Calculated properties

Q: What does HSE06 on r2SCAN geometries give for the APB on (110) in cubic InP (F-43m, No. 216) (with in-plane displacement from the ideal configuration, n-type, carrier density 2×10²⁰ cm⁻³) (remark: not checked against measurements; the cell has little or no gap)?
A: The fault energy is 463 mJ/m².

Task: estimate the PBEsol on r2SCAN geometries result for the coherent twin boundary on (10-12) in Os (P63/mmc) (remark: not checked against measurements).
Answer: fault energy 1343 mJ/m²

Task: estimate the r2SCAN result for the (10-10) IDB* in hexagonal CdS (P6_3mc, No. 186) (εzz = −3% (z ∥ plane normal), enthalpy at the corresponding fixed σzz) (remark: not checked against measurements).
Answer: fault energy 130 mJ/m²

Q: What does LDA on r2SCAN geometries give for the coherent twin boundary on (111) in Pt (Fm-3m) (under 2% tensile biaxial strain in the plane) (remark: not checked against measurements)?
A: The fault energy is 195 mJ/m².

Q: What does HSE06 on r2SCAN geometries give for the ISF lying in the (111) plane of cubic Si (Fd-3m, No. 227) (2% in-plane biaxial compression) (remark: not checked against measurements)?
A: The fault energy is 29.3 mJ/m².

Q: What does RPBE on r2SCAN geometries give for the intrinsic stacking fault on (111) in a random fcc Cu0.75Pt0.25 alloy (without segregation) (remark: the same calculation in r2SCAN missed its lab check)?
A: The fault energy is 57.1 mJ/m².

Task: estimate the PBEsol on r2SCAN geometries result for the coherent (111) twin boundary in cubic ZnTe (F-43m, No. 216) (rotational twin, n-type, carrier concentration 10×10^20 cm^-3) (remark: not checked against measurements).
Answer: fault energy 9.9 mJ/m²

Q: What does LDA on r2SCAN geometries give for the APB on (110) in cubic AlAs (F-43m, No. 216) (offset in-plane from the ideal structure, free-hole density nh = 2×10²⁰/cm³) (remark: not checked against measurements)?
A: The fault energy is 848 mJ/m².

Task: estimate the r2SCAN result for the coherent twin boundary on (111) in Ag (Fm-3m) (under 2% compressive biaxial strain in the plane) (remark: not checked against measurements).
Answer: fault energy 8.0 mJ/m²

Task: estimate the LDA on r2SCAN geometries result for the (0001) lamella of four cubic-stacked layers in hexagonal ZnO (P6_3mc, No. 186) (two-interface total) (remark: not checked against measurements).
Answer: fault energy 103 mJ/m²

Q: What does r2SCAN give for the coherent (111) twin boundary in cubic GaAs (F-43m, No. 216) (rotation-type twin, free-carrier density 10×10²⁰ h⁺/cm³) (remark: not checked against measurements)?
A: The fault energy is 24.6 mJ/m².

Task: estimate the PBEsol on r2SCAN geometries result for the ISF lying in the (111) plane of cubic Ge (Fd-3m, No. 227) (2% in-plane biaxial compression) (remark: not checked against measurements).
Answer: fault energy 53.0 mJ/m²

Task: estimate the LDA on r2SCAN geometries result for the coherent (10-12) twin boundary in hexagonal Hf (P6_3/mmc, No. 194) (remark: not checked against measurements).
Answer: fault energy 395 mJ/m²

Q: What does r2SCAN give for the APB on (110) in cubic IrAl (Pm-3m, No. 221) (fault vector 1/2[1-11], slid laterally off the ideal configuration) (remark: this method missed its lab check)?
A: The fault energy is 576 mJ/m².

Q: What does HSE06 on r2SCAN geometries give for the APB on (110) in cubic SiC (F-43m, No. 216) (at +2% equibiaxial in-plane strain, after lateral sliding from ideal registry) (remark: not checked against measurements)?
A: The fault energy is 2013 mJ/m².

Task: estimate the PBEsol on r2SCAN geometries result for the extrinsic SF on (111) in cubic InSb (F-43m, No. 216) (remark: not checked against measurements).
Answer: fault energy 34.8 mJ/m²